## cubic Pt(110) on top of monoclinic Ga$_2$O$_3$(100)
r²SCAN+rVV10 results
remark: this method failed a lab check: work of separation
work of separation: 1.09 J/m²

## tetragonal Li$_2$NiSn$_2$ intermetallic in I4$_1$/amd
r2SCAN results
shear modulus: 34 GPa
Young's modulus: 85 GPa

## cubic LaS(100) on top of cubic CdS(100)
r²SCAN+rVV10 results
shortest distance across: 2.77 Å
interface dipole: -4.51 eV

## Cmcm ZrTe5(010) on Fm-3m Cu(110), fit 2
r²SCAN+rVV10 results
work of separation: 1.00 J/m²
shortest distance across: 2.39 Å
contact potential: 0.254 eV

## cubic MgAg(100) on top of tetragonal NbGa$_3$(112)
r²SCAN+rVV10 results
work of separation: 2.17 J/m²
shortest distance across: 2.58 Å
contact potential: -0.142 eV

## cubic TiN(100) on top of rhombohedral NaNO$_3$(11-20)
r²SCAN+rVV10 results
remark: this method failed a lab check: work of separation
work of separation: 1.10 J/m²

## tetragonal ZnAl$_2$Se$_4$(100)/tetragonal Cu$_2$ZnSnS$_4$(100) interface, fit 2
r²SCAN+rVV10 with HSE06 band edges results
valence offset (film less substrate): -0.759 eV
conduction offset (film less substrate): 1.14 eV

## P4/mmm TiAl(001) on Fm-3m CaF2(111)
r²SCAN+rVV10 with HSE06 band edges results
remark: this method failed a lab check: a barrier's change between two metals on one substrate
electron barrier: 2.01 eV
hole barrier: 7.49 eV

## C2/m Ni3Sn4(100) on I4/mmm SrO2(001)
r²SCAN+rVV10 with HSE06 band edges results
remark: this method failed a lab check: a barrier's change between two metals on one substrate
electron barrier: 2.56 eV
hole barrier: 2.15 eV

## trigonal ThCu$_2$P$_2$(0001)/hexagonal MoSe$_2$(0001) interface
r²SCAN+rVV10 with HSE06 band edges results
valence offset (film less substrate): 0.687 eV
conduction offset (film less substrate): -0.365 eV

## Pnma ThS2(001) on R-3c Ga2O3(0001)
r²SCAN+rVV10 results
work of separation: 1.25 J/m²
shortest distance across: 2.21 Å
interface dipole: 0.416 eV

## tetragonal Ba$_2$ZrS$_4$(001) on top of cubic C(100)
r²SCAN+rVV10 results
work of separation: 0.793 J/m²
shortest distance across: 1.84 Å
interface dipole: -2.21 eV

## tetragonal TaMoN(001) on top of cubic GaP(110)
r²SCAN+rVV10 results
shortest distance across: 2.65 Å
interface dipole: -2.37 eV

## film of Bi(0001) on Sc$_2$O$_3$(110) (bixbyite structure)
r²SCAN+rVV10 results
spacing: 2.55 Å

## Ibam SiS2(110) on Fm-3m HfO2(110), fit 2
r²SCAN+rVV10 with HSE06 band edges results
valence offset (film less substrate): -0.917 eV
conduction offset (film less substrate): -2.47 eV

## tetragonal Ba$_4$Sb$_2$O(001)/cubic GaAs(100) interface
r²SCAN+rVV10 with HSE06 band edges results
valence offset (film less substrate): 0.591 eV
conduction offset (film less substrate): 0.241 eV

## monoclinic Li$_3$TaO$_4$(010) on top of tetragonal BaTiO$_3$(100)
r²SCAN+rVV10 results
work of separation: 1.96 J/m²
shortest distance across: 1.98 Å
interface dipole: -0.408 eV

## cubic Pt(111) on top of orthorhombic Ag$_2$SO$_4$(001)
r²SCAN+rVV10 results
remark: this method failed a lab check: work of separation
work of separation: 1.29 J/m²

## ZrS$_3$/GaSe van der Waals heterostructure
r²SCAN+rVV10 with HSE06 band edges results
remark: this method failed a lab check: barrier for holes
hole barrier from the lower sheet into the upper: 0.284 eV

## rhombohedral CuFeO$_2$(01-12)/monoclinic Ga$_2$O$_3$(100) interface
r²SCAN+rVV10 with HSE06 band edges results
valence offset (film less substrate): 2.24 eV
conduction offset (film less substrate): -0.213 eV

## trigonal BiPO$_4$(0001) on top of rhombohedral InSe(0001)
r²SCAN+rVV10 results
work of separation: 0.278 J/m²
shortest distance across: 2.99 Å
interface dipole: 0.373 eV

## cubic Co(100) on top of tetragonal BaTiO$_3$(100)
r²SCAN+rVV10 results
shortest distance across: 1.96 Å
interface dipole: -0.123 eV

## NbRe on amorphous ZrO2
r²SCAN with HSE06 band edges results
remark: a learned potential made the glass; doubtful
hole barrier: 3.95 eV

## rhombohedral aluminum hafnium nitride (Al$_2$Hf$_5$N$_3$) in R-3m, (01-15)-oriented surface
r2SCAN results
work function: 3.7 eV

## cubic Ag(111) on top of orthorhombic Ag$_3$PSe$_4$(010)
r²SCAN+rVV10 results
remark: this method failed a lab check: work of separation
work of separation: 0.977 J/m²

## P63/mmc Pm(0001) on I41/amd YVO4(100)
r²SCAN+rVV10 results
remark: this method failed a lab check: work of separation
work of separation: 2.01 J/m²

## trigonal ZrSe$_2$(0001)/trigonal Mg$_3$Sb$_2$(0001) interface
r²SCAN+rVV10 with HSE06 band edges results
valence offset (film less substrate): -1.02 eV
conduction offset (film less substrate): -0.696 eV

## Pmmn CuTe(001) on Fm-3m Cu(100)
r²SCAN+rVV10 results
work of separation: 1.10 J/m²
shortest distance across: 2.70 Å
contact potential: -0.0279 eV

## I4/mmm Bi2O2Se(101) on Fd-3m Si(100), fit 4
r²SCAN+rVV10 with HSE06 band edges results
valence offset (film less substrate): -0.706 eV
conduction offset (film less substrate): -0.873 eV

## Cmcm CaPtO3(110) on P42/nmc HfO2(100)
r²SCAN+rVV10 with HSE06 band edges results
valence offset (film less substrate): 1.46 eV
conduction offset (film less substrate): -1.74 eV

## orthorhombic Ni$_2$Ge(100) deposited on rhombohedral KLaO$_2$(10-14)
r²SCAN+rVV10 with HSE06 band edges results
remark: this method failed a lab check: a barrier's change between two metals on one substrate
electron barrier: 2.65 eV
hole barrier: 2.48 eV

## cubic ScAl$_3$(111) on top of rhombohedral Bi$_2$GeTe$_4$(0001)
r²SCAN+rVV10 results
remark: this method failed a lab check: work of separation
work of separation: 0.642 J/m²